* (101) surface of α-cristobalite SiO2 with 4.9 Q³ silanols/nm², band of the bend of OH bonded to Si and Zr (mixed with the Si-O stretch of OH bonded to Si; one mode per cell) at the reacting site after the step Zr-O-H* + Hf(NMe2)4 → Zr-O-Hf(NMe2)3* + HNMe2 (earlier: ZrCl4 binds at O-H and loses Cl as HCl, then H2O replaces the grafted group's Cl with OH, releasing HCl (three times)), 1.6 nm² per periodic cell: r2SCAN+rVV10 (remark: such values missed their lab check in r2SCAN+rVV10; the product may have lower forms) harmonic frequency ω 996 cm⁻¹